DFT results

HfZrGe2 (R-3m); GGA-PBEsol; room-temperature resistivity 32.1 micro-ohm cm
hexagonal Zr₄AlC₂P (P-6m2, No. 187); GGA-PBEsol; room-temperature resistivity 34.2 micro-ohm cm
hexagonal La₂CuZnSi₂ (P-6m2, No. 187); GGA-PBEsol; room-temperature resistivity 150.7 micro-ohm cm
orthorhombic WPt (Pmma, No. 51), at the lattice parameters of TaPt; GGA-PBEsol; room-temperature resistivity 23.9 micro-ohm cm
hexagonal SrCuSi (P6₃/mmc, No. 194); r²SCAN; room-temperature resistivity 21.7 micro-ohm cm
orthorhombic SrCaAuAg (Amm2, No. 38); GGA-PBEsol; room-temperature resistivity 15.2 micro-ohm cm
orthorhombic WMo₂ (Cmme, No. 67); r²SCAN (remark: doubtful); room-temperature resistivity 6.2 micro-ohm cm
tetragonal YCuP₂ (I-4m2, No. 119); GGA-PBEsol; room-temperature resistivity 66.9 micro-ohm cm
tetragonal Mg₄RhAg (P4/mmm, No. 123); GGA-PBEsol; room-temperature resistivity 6.5 micro-ohm cm
V3AuCu (I4mm); r²SCAN; room-temperature resistivity 51.9 micro-ohm cm
tetragonal Cu₅InTe (P4/mmm, No. 123); GGA-PBEsol; room-temperature resistivity 12.7 micro-ohm cm
tetragonal Zr₂TiCu (P4/mmm, No. 123); GGA-PBEsol; room-temperature resistivity 38.7 micro-ohm cm
tetragonal Hf₃ZrRh₂ (P4/mmm, No. 123); r²SCAN; room-temperature resistivity 35.5 micro-ohm cm
orthorhombic VB (Pnma, No. 62); GGA-PBEsol; room-temperature resistivity 10.7 micro-ohm cm; vs expt.: VB (Cmcm): resistivity 35 μΩ cm (approximate)
tetragonal Ca₂YZn₃ (P4/mmm, No. 123); r²SCAN; room-temperature resistivity 26.9 micro-ohm cm
cubic W₃Ti (Pm-3n, No. 223); r²SCAN; room-temperature resistivity 67.8 micro-ohm cm